DFT results

## Mn3FeCo2Ni6 (Pmm2), -1% biaxial strain in the (001) plane
PET-OMat-S (machine-learned potential) results
atomic volume: 11.2 Å³ per atom

## URhSn (P-62m)
r2SCAN meta-GGA results
enthalpy of formation: -0.65 eV/atom